Task: estimate the rev-vdW-DF2//r²SCAN+rVV10 result for the reaction O-H* + Sb(OEt)3 → O-Sb(OEt)2* + EtOH (first ligand exchange) on α-cristobalite SiO2(101) with 4.9 single silanols per nm² (1.63 nm² cell) (remark: r2SCAN+rVV10 missed its lab check on barriers; a lower path may exist).
Answer: activation barrier (from the adsorbed state) 0.52 eV, transition-state energy (relative to the separated reactants) -0.66 eV, reverse barrier (from the adsorbed products) 0.79 eV and overall barrier (largest rise from any state to a later one, desorption included) 0.79 eV

Task: estimate the RPBE//r²SCAN+rVV10 result for the reaction AsH2* → AsH* + H* (decomposition of an adsorbed fragment; the group's H moves to a surface Si atom that is two bonds from its site, and its As atom bonds to a surface Si atom that is two bonds from its site) at the two atoms of one dimer (Si-AsH2 and Si-H) on otherwise clean Si(001)-2×1 (2.36 nm² cell) (remark: r2SCAN+rVV10 missed its lab check on barriers; a bare dimer is flat rather than buckled in some state; a spin crossing wasn't calculated).
Answer: activation barrier 0.94 eV